{"formula": "α-Ga2O3", "sg": "R-3c", "case": "Mg_i, charge state +2, free-carrier scattering neglected, defect concentration 1 × 10²⁰ cm⁻³, directionally averaged", "xc": "HSE06 (partly with r2SCAN force constants) + T-matrix and Boltzmann transport", "remark": "the same calculation in r2SCAN missed its lab check on dopants that give free carriers; the defect's scattering is probably a little low", "300 K lattice thermal conductivity with phonon MFPs boundary-limited to 20 nm [W/(m K)]": 4.88, "300 K lattice thermal conductivity with phonon MFPs boundary-limited to 100 nm [W/(m K)]": 7.05, "300 K lattice thermal conductivity with phonon MFPs boundary-limited to 1000 nm [W/(m K)]": 10.1}
{"formula": "the gas-phase silylation Pt(CH3)2(CO)2 + Si2H6 → Pt(SiH3)(CH3)(CO)2 + SiH3CH3", "xc": "PW6B95-D3(BJ)//ωB97X-D3(BJ)", "remark": "not checked against measurements; a far lower saddle may exist", "TS enthalpy at 298 K relative to separated reactants (singlet pathway, step 1 of 2) [kJ/mol]": 81.9}
{"formula": "W diffusion along the Σ7 (0001) twist grain boundary in hcp Ru", "xc": "RPBE", "remark": "the same calculation in r2SCAN missed its lab check", "E_segr vs the solute in its ground-state site in bulk Ru (<0 = bound) [eV]": -0.11}
{"formula": "outward migration of F at the γ-TiAl(110) surface with Al termination", "case": "indices of the four-atom cell, the most weakly bound atom of an adsorbed layer of 10.2 F atoms/nm² (7 per cell), with the others left on the surface, from its most stable site 2.15 to 5 Å deep to that up to 2.15 Å deep", "xc": "r2SCAN+rVV10 on rescaled rev-vdW-DF2 geometries", "remark": "not checked against measurements; the slab may have a lower magnetic state; a whole plane shifted sideways, so it may depend on the slab's size; not the effective barrier, as the route passes a lower minimum that would trap the atom", "transition-state energy relative to the initial state, excluding zero-point energy [eV]": 0.42}
{"formula": "surface-hydroxylated α-Al2O3(0001) with bridge-bonded OH at an areal density of 15.3 nm⁻²", "case": "band of the Al-O stretch of OH bonded to two Al and Zn (one mode per cell) at the reacting site after the step O-SiMe3* + ZnEt2 → O-ZnEt* + SiMe3Et (earlier: SiMe3(NMe2) binds at O-H and loses NMe2 as HNMe2), cell area 1.4 nm²", "xc": "r2SCAN+rVV10", "remark": "such values missed their lab check in r2SCAN+rVV10; the product may have lower forms; less sure, as it couples to atoms that were held", "harmonic vibrational frequency [cm⁻¹]": 670}
{"formula": "Ni", "sg": "Fm-3m", "case": "free-standing (100) nanofilm (thickness 0.52 nm), conduction along [001] at 300 K, 3 atomic planes thick", "xc": "PBEsol", "remark": "not checked against measurements", "conductance per unit width in the ballistic limit (Fermi energy shifted by -0.2 eV) [G₀/nm]": 11.3, "conductance per unit width in the ballistic limit (Fermi energy shifted by -0.1 eV) [G₀/nm]": 11.2, "conductance per unit width in the ballistic limit (Fermi energy shifted by +0.1 eV) [G₀/nm]": 11.7, "conductance per unit width in the ballistic limit (Fermi energy shifted by +0.2 eV) [G₀/nm]": 10.2}
{"formula": "bare In0.5Ga0.5As(110)", "case": "O atom (bonded to O, and to As of the surface) of intact adsorbed O2, coverage 0.69 per nm²", "xc": "HSE06 ΔSCF on r2SCAN+rVV10 geometries", "remark": "not checked against measurements; the alloy is an ordered stand-in; a bond of the surface opens; less sure, as electrons probably drifted into a level that the hole pulls down", "oxygen 1s core-electron binding energy shift (ΔCEBE) from O bonded to 2 H in gaseous H2O [eV]": -3.31}
{"formula": "rutile O2Ti", "sg": "P42/mnm", "case": "Cr_Ti, charge 0, spin 1, about C2 symmetry, nucleus: Ti with 6 O at 1.90 to 2.01 Å, 2.93 Å from the atom with the most spin, mean of 2 alike", "xc": "DD-PBE0 on HSE06 geometries", "net spin within the atom's Voronoi cell [electrons]": 0.009}
{"formula": "(0001) facet of LaF3", "case": "ligand transfer F* + SiF2Cl2 → Cl* + SiF3Cl, which hands Cl to a top La atom (originally bonded to 9 F), 1.33 nm² surface cell", "xc": "r2SCAN+rVV10", "remark": "not checked against measurements; other bonds change too", "ΔE_rxn (separated reactants → separated products) [eV]": -0.71, "reaction energy before product desorption, relative to the separated reactants [eV]": -1.26, "desorption energy (E_des) of the gas-phase product [eV]": 0.55}
{"formula": "hydrogen interstitial defect in amorphous In-Ga-Zn oxide of metal composition In:Ga:Zn = 3:1:1", "case": "168-atom model no. 2, EF = E_CBM, chemical potential from ½H2", "xc": "HISS", "remark": "a learned potential made the glass; not checked against measurements", "formation energy at the energetically preferred site for net charge -1, taking only the hydride form for the -1 state [eV]": 0.25}
{"formula": "polar orthorhombic (Pca21) Hf0.5Zr0.5O2 with Se on 1.56% of the anion sites", "case": "stress-free, one quasi-random Hf16Zr16O63Se cell", "xc": "HSE06", "mean strain-clamped static permittivity, electronic plus ionic": 23.5, "ε11^S (static, a = long axis)": 20.8, "static relative permittivity εr along the b axis at constant strain": 25.1, "static dielectric constant along the polar c axis at fixed strain": 24.5}
{"formula": "initially bare Ge(100), with buckled dimers (p(2×2)), then modified (added HBr: 0.8 per nm²)", "case": "recoil ejection of GeBr from the surface, kick along the outward normal to the group GeBr as a whole, which has 3 Ge-Ge bonds to the surface and whose Ge lies 2.23 Å below the highest atom, 1.28 nm² cell at 0 K, one trajectory after a recoil of 7.327 eV", "xc": "r2SCAN molecular dynamics", "Ek of GeBr normal to the surface (t = 181.19 fs) [eV]": 1.12, "Ek of GeBr normal to the surface (t = 225.19 fs) [eV]": 0.89, "Ek of GeBr normal to the surface (t = 275.79 fs) [eV]": 0.72}
{"formula": "α-quartz SiO2(0001) with 9.7 geminal silanols per nm²", "case": "etch step (*O)2SiCl2 + HCl(g) + H2O(g) → (*O)SiCl3 + *OH + H2O(g) (HCl breaking the Si-O back bond, with H2O as the proton's relay), 1.44 nm² cell", "xc": "r2SCAN+rVV10", "Si–Cl distance of the newly created bond at the product geometry [Å]": 2.04, "O–H distance of the newly created bond at the product geometry [Å]": 0.97}
{"formula": "first intermediate in the aqueous cleavage of the Si-Ge bond of SiH2(GeH3)-GeH3 (a cluster model of SiGe) by F⁻ with NH4⁺", "case": "3 further explicit waters, etchant at 1 mol/L, its parts already together, associative path; at this point: adduct", "xc": "B3LYP-D4/C-PCM", "r(Si–Ge_leaving) [Å]": 2.551, "new Si–F bond length [Å]": 1.841, "angle θ between the newly formed bond and the bond to the leaving group (LG) [°]": 176}
{"formula": "H-terminated GaN(0001)", "case": "neutral P atom on N's site, 0.75 ML H coverage, 1.05 nm² surface cell", "xc": "r2SCAN+rVV10", "bond length averaged over all bonds from a second-atomic-layer P atom to the host lattice [Å]": 2.28, "d_avg of the P–host bonds with P in atomic layer 6 [Å]": 2.20}
{"formula": "unmodified silver (111)", "case": "ordered monolayer of the sulfonic acid C12H26O3S (R-SO3H → RSO3* + ½ H2, R = dodecyl), grafting density 3.97 molecules/nm², 2 per simulation cell", "xc": "optB88-vdW on rev-vdW-DF2 geometries", "remark": "this kind of calculation missed its lab check; such changes were mostly too negative; noisy by about 0.05 eV", "work function shift ΔΦ on coating [eV]": -0.99}
{"formula": "Al(N(CH3)2)3·N2H4 reactant complex preceding gas-phase protolysis to Al(N(CH3)2)2(NH2NH) + HN(CH3)2", "case": "2S+1 = 1", "xc": "ωB97X-D3(BJ)", "Al-N bond length (bond that breaks during the reaction) [Å]": 1.82, "Al-N Mayer bond order (bond broken by the reaction)": 0.99, "H-N bond length (bond that breaks during the reaction) [Å]": 1.02, "H-N Mayer bond order (bond broken by the reaction)": 0.97, "Al–N distance (bond formed in the reaction) [Å]": 2.07, "Al–N Mayer BO (bond made in the reaction)": 0.62}
{"formula": "Ge (Fd-3m) with Pb on 0.781% of the Ge sites (3.4×10²⁰ cm⁻³)", "case": "periodic array of neutral dopants, at the undoped r2SCAN lattice, no spin-orbit coupling, conduction band edge taken at L", "xc": "LAK on r2SCAN geometries", "remark": "not checked against measurements", "M_rms·V_cell for dopant scattering of electrons (q = 0.96 Å⁻¹, states 0.02 eV from Ec) [eV Å³]": 35}
{"formula": "monoclinic HfO2", "sg": "P21/c", "case": "C on O's site next to La on Hf's site, charge -2, spin 1/2, on the O site with 4 Hf at a mean 2.20 Å, about C1 symmetry, nucleus: La with 6 O at 2.25 to 2.46 Å and 1 C at 2.37 Å, part of the defect, 2.37 Å from the atom with the most spin", "xc": "PBEsol on HSE06 geometries", "net spin within the atom's Voronoi cell [electrons]": 0.087}
{"formula": "3C-CSi", "case": "B_Si-Al_Si associate, most stable geometry for each charge state", "xc": "HSE06", "remark": "not checked against measurements", "ΔE_form at ε_vol = -1.5% (hydrostatic), q = -1, EF at VBM [meV]": -60, "ΔE_form at ε_vol = +1.5% (hydrostatic), q = -1, EF at VBM [meV]": 53, "strain-induced change in formation energy of the defect in charge state -1 with the Fermi level at the valence band maximum, most favourable orientation, (001) biaxial strain of -2% [meV]": -253, "strain-induced change in formation energy of the defect in charge state -1 with the Fermi level at the valence band maximum, most favourable orientation, (001) biaxial strain of +2% [meV]": -94, "change in defect formation energy at -1% strain under uniaxial stress along [110] for charge state -1, most favorable orientation, Fermi level at the VBM [meV]": -129, "change in defect formation energy at +1% strain under uniaxial stress along [110] for charge state -1, most favorable orientation, Fermi level at the VBM [meV]": -34}
{"formula": "amorphous In-Ga-O with In:Ga = 2:1", "case": "O atom (neighbours Ga at 1.85 Å (which has 4 O), In at 2.24 Å (5 O), In at 2.34 Å (5 O), In at 2.54 Å (6 O); 2.3 Å from the defect) at an O vacancy holding one H (charge +1; as H on metal; the missing O was bonded to 2 In and 2 Ga; nearest metals Ga at 1.8 Å, In at 2.2 Å, Ga at 2.3 Å, In at 2.4 Å and Ga at 3.4 Å)", "xc": "HSE06 on r2SCAN geometries", "remark": "such values missed their lab check; a learned potential made the glass; the structure isn't a minimum in HSE06", "nuclear quadrupole coupling constant C_Q of ¹⁷O [MHz]": -3.39, "asymmetry parameter η of the electric field gradient tensor": 0.75}
{"formula": "S diffusion along the Σ11 [1-10] symmetric tilt boundary with a (332) boundary plane in fcc Cu", "xc": "PBEsol", "remark": "the same calculation in r2SCAN missed its lab check", "energy of substitutional S relative to the lowest-energy S configuration there [eV]": 0.00, "energy of the S_Cu–v_Cu pair above the most favourable S configuration there [eV]": 0.32, "ΔE of the S interstitial or interstitialcy vs. the most stable S configuration there [eV]": 0.01}
{"formula": "monoclinic O2Zr", "sg": "P21/c", "case": "Si_Zr-Nb_Zr associate, charge -1, spin 1, about C1 symmetry, nucleus: Zr with 7 O at 2.07 to 2.26 Å, 3.45 Å from the atom with the most spin", "xc": "HSE06", "remark": "hardly checked against measurements for such a metal; the isotropic part is numerically unsure by about 3 MHz; the isotropic part lacks core polarization", "smallest-magnitude principal value of the ⁹¹Zr hyperfine tensor [MHz]": -3.29, "A(⁹¹Zr) principal value (middle in magnitude) [MHz]": -3.73, "⁹¹Zr hyperfine interaction tensor eigenvalue of greatest magnitude [MHz]": -4.23}
{"formula": "wurtzite Al0.67Sc0.33N(0001) film sandwiched between Ti-terminated TiN(111) electrodes under short-circuit conditions", "case": "8 cation planes thick, ordered alloy with zigzag chains of the rarer cation, rock-salt TiN strained to fit the film, abrupt single-domain model, with Sc in place of all the outermost cations at its top interface, polarized away from the top interface, planes counted from the interface that the polarization points away from", "xc": "r2SCAN+rVV10", "remark": "not checked against measurements; the electrode is strained by up to 5.6%", "cation ⟨q_Bader⟩ in cation layer 7 [e]": 2.22, "cation ⟨q_Bader⟩ in cation layer 8 [e]": 1.71}
{"formula": "Au3 cluster adsorbed on clean InP(110)", "case": "putative global minimum, unreacted with the surface", "xc": "PBEsol", "remark": "the same calculation in r2SCAN+rVV10 missed its lab check; the program warned about an electronic state", "energy released per atom when isolated adatoms aggregate into the cluster (positive if exothermic) [eV]": 0.59, "adatom detachment energy (one atom, final state an isolated adatom) [eV]": 0.62}
{"formula": "amorphous Ga-Zn oxide (Ga:Zn = 2:1)", "case": "Zn atom (bonded to 4 O; 3.99 Å from the defect) at interstitial H (charge -1; as H on metal; nearest metals Zn at 1.7 Å, Ga at 1.7 Å, Ga at 3.2 Å, Ga at 3.3 Å and Ga at 3.4 Å)", "xc": "r2SCAN", "remark": "not checked against measurements; a learned potential made the glass; usually not the lowest form at this charge; includes a lasting rearrangement of the glass; without the cell's charged background, about 0.2 eV higher per unit of positive charge; with the core hole its sign may differ", "Zn 1s binding energy shift without final-state effects, relative to the Zn average in the defect-free film [eV]": -0.04, "initial-state ΔBE(Zn 1s) vs. the same atom without the defect [eV]": -0.10}
{"formula": "ordered AlSb0.75As0.25", "sg": "P-43m", "case": "Cl_Sb, ordered alloy", "xc": "HSE06", "remark": "spin-orbit coupling matters here, and is left out", "transition level (2+/0) above Ev [eV]": 0.71, "transition level (2+/0) below Ec [eV]": 0.72}
{"formula": "TS2, oxidation of Al-As by Br2 in water, cluster AlCl2(H2O)-AsH2 (model of AlAs)", "case": "3 further explicit waters, etchant at 1 mol/L, multistep oxidation; at this point: Al-As breaks", "xc": "B3LYP-D4/C-PCM", "r(Al–As_leaving) [Å]": 3.199, "absolute value of the imaginary frequency [cm⁻¹]": 31}
{"formula": "hydrogenated silicon-rich silicon nitride (SRN, a-SiN:H, H atomic fraction 13%) represented by Si52N56H16", "case": "reaction Si-H + H2 → Si-H + H2 of one molecule with one Si-H bond, r(Si–H) = 1.48 Å, one bond selected for low E_product, attacked Si CN = 2 (H) + 2 (N), leaving H CN = 1 (Si)", "xc": "r2SCAN on r2SCAN+rVV10 geometries", "remark": "barely checked against measurements; the glass is a bond-switching model; other bonds change too; probably about 0.2 eV too low, to judge by coupled cluster on molecules", "barrier height ΔE‡ relative to the infinitely separated molecule and glass [eV]": 2.60, "activation energy Ea from the lowest-energy pre-reaction state at the bond [eV]": 2.51}
{"formula": "an α-In2Se3-type monolayer of Ga2SeTe2 (Te-Ga-Se-Ga-Te from the bottom)", "case": "relaxed from a polar start, fourfold metal below and sixfold above", "xc": "r2SCAN", "remark": "not checked against measurements; the polar form is unstable; another form is lower than the polar one", "lattice constant a [Å]": 4.050, "thickness d (outermost atomic plane to outermost atomic plane) [Å]": 6.52, "middle-anion height above the mean metal plane [Å]": 0.389, "out-of-plane polarization P_2D (positive upward) [pC/m]": -8.1, "ΔV (vacuum above minus vacuum below) [V]": -0.915}
{"formula": "Ga-for-Ti substitution in amorphous Ti38B25N37", "case": "averaged over sites", "xc": "RPBE on r2SCAN geometries", "remark": "not checked against measurements; a learned potential made the glass; sites were chosen for an easy hop of the host's atom", "dopant–vacancy pair binding energy, adjacent Ti vacancy, positive if attractive [eV]": 0.05}
{"formula": "acid hydrolysis of the In–P bond in the InP cluster model In(OH)2(H2O)-PH2 by aqueous H3O⁺", "case": "2 more waters included explicitly, 1 mol dm⁻³ etchant, proceeds by hydrolysis", "xc": "LC-ωPBE-D3(BJ)/SMD//B3LYP-D4", "remark": "this method missed its lab check; the change with temperature is unreliable; the metal has fewer neighbors than in many solids, so may react far more easily than its film; the metal may hold too few waters; ωB97M-V's barriers on metals are below measured ones", "lg(k/s⁻¹) per bond from Eyring theory at 80 °C and c(etchant) = 1 mol/L": 2.2, "lg(k/s⁻¹) per bond from Eyring theory at 160 °C and c(etchant) = 1 mol/L": 4.1}